Calculated properties

Within LC-ωPBE-D3(BJ)/SMD//B3LYP-D4 with no outer waters, the formation of [Pd(NH₃)₄]²⁺ from [Pd(NH₃)₃(H₂O)]²⁺ and NH₃ in aqueous solution with release of H₂O (remark: the same calculation in ωB97M-V/SMD missed its lab check; the method's mean absolute error on like measurements is 8.8 log units) is found to have a log10 of the binding constant at 25 °C of 10.3. the N_O defect in a-In-Zn-O (In/Zn = 2/1) (O site originally coordinated by two Zn at 1.96 and 2.04 Å and two In at 2.13 and 2.20 Å) was studied in r2SCAN (remark: a learned potential made the glass; not checked against measurements, and a related check on crystals missed; the RPA puts such levels lower in energy; one site in one model), where its transition level below conduction band (+1/-1) equals 0.51 eV. An O atom (bonded to 2 In and 2 Zn; 3.44 Å from the defect) at an O vacancy (charge 0; the missing O was bonded to 3 In and 1 Zn; nearest metals Zn at 1.6 Å, In at 2.0 Å, In at 2.2 Å, In at 2.4 Å and In at 3.6 Å) in amorphous phase of In-Ga-Zn-O with 5:1:3 cation stoichiometry was studied in HSE06 on r2SCAN geometries (remark: such values missed their lab check; a learned potential made the glass; it may ionize in a larger cell), where its quadrupole coupling C_Q of ¹⁷O equals 3.33 MHz. The reaction Zr-O + NH3 → Zr-NH2 + H-O of one molecule with one Zr-O bond in amorphous ZrO2 (at one 2.18 Å bond picked for a low product, with the attacked Zr bonded to 6 O, and the leaving O to 4 Zr at angles of 100°, 103° and 106° to the bond) was studied in r2SCAN+rVV10 (remark: not checked against measurements; a learned potential made the glass; other bonds change too; the search is unsure in glasses with a metal), where its energy of the molecule beside the bond before it reacts (relative to the free gas and the empty glass) equals -0.13 eV. Within LDA, AlN (wurtzite), Mg content 8.33% and Zr content 8.33% of cation sites ((0001) film, equibiaxial strain -1%, one SQS realization, cell contents Al₄₀Mg₄Zr₄N₄₈) (remark: the same calculation in r2SCAN+rVV10 missed its lab check) is found to have an electromechanical coupling kt² of 9.7 %. The C–Na complex (C_O–Naᵢ) in low quartz (silicon(IV) oxide) (charge -1, atom: O with 1 Si at 1.55 Å and 1 Na at 2.17 Å, 1.8 Å from the defect) was studied in r2SCAN, where its Bader charge of O (ground state) equals -1.57 e and its change in the Bader charge of O (from the perfect crystal) equals 0.06 e. Within optB88-vdW//rev-vdW-DF2, the IrO(a) → Ir(a) + O(a) dissociation step on the Ir(211) facet (remark: this method puts whole depositions too far uphill) is found to have a reaction energy (each species adsorbed separately) of 0.08 eV. Mo Σ7 (321)[1̄11] symmetric tilt GB (bcc) containing Al (solute on the Mo site 3.3 Å away from the interface plane, boundary area of 0.93 nm² per solute atom) was studied in r2SCAN (remark: this method missed its lab check), where its segregation energy from a substitutional site in bulk Mo (negative if bound) equals 0.02 eV. An O atom (bonded to 2 In, 1 Ga and 1 Zn; 3.27 Å from the defect) at an O vacancy (charge +2; the missing O was bonded to 3 In and 1 Zn; nearest metals In at 2.1 Å, Zn at 2.1 Å, In at 2.3 Å, In at 2.7 Å and In at 3.3 Å) in amorphous phase of In-Ga-Zn-O with 2:1:2 cation stoichiometry was studied in LAK on r2SCAN geometries (remark: such values missed their lab check; a learned potential made the glass; the sign means little, as η is near 1), where its quadrupole coupling C_Q of ¹⁷O equals -1.33 MHz. atomic F adsorbed on bare TiN(111), ending in Ti (coverage 1.08 per nm²) was studied in vdW-DF2, where its shortest bond from adsorbate F to surface Ti equals 2.19 Å. Within rev-vdW-DF2//r2SCAN+rVV10, the reaction HfCp(NMe2)3 → C11H22HfN3* + H* (by C-H scission; HfCp(NMe2)3 = (cyclopentadienyl)tris(dimethylamido)hafnium) at a full inhibitor layer of pivalic acid (bound by tBuCOOH → C5H9O2* + ½ H2; 3.8 per nm²), less one molecule per cell, on bare Ru(0001) (1.57 nm² cell) (remark: not checked against measurements; an unconfirmed saddle; the inhibitors move aside, over an unknown barrier) is found to have a transition-state energy (relative to the separated reactants) of 0.62 eV, an activation barrier (from the adsorbed state) of 1.24 eV and a shift of the transition-state energy by the inhibitor (inhibited less uninhibited surface, each at its best site) of 2.95 eV. Within HSE06+rVV10 on r2SCAN+rVV10 geometries, one Ta atom on free-standing monolayer 1H-MoTe2 with two Te vacancies, one in each face and as close as they can be (remark: the same calculation in r2SCAN+rVV10 missed its lab check) is found to have a binding energy (at its deepest site, against the free atom, positive if bound) of 7.31 eV, an energy relative to the free atom (at the transition state for passing through) of -6.32 eV, an energy relative to an adatom on the pristine sheet (at its deepest site) of -4.90 eV and an energy relative to an adatom on the pristine sheet (at the transition state for passing through) of -3.91 eV.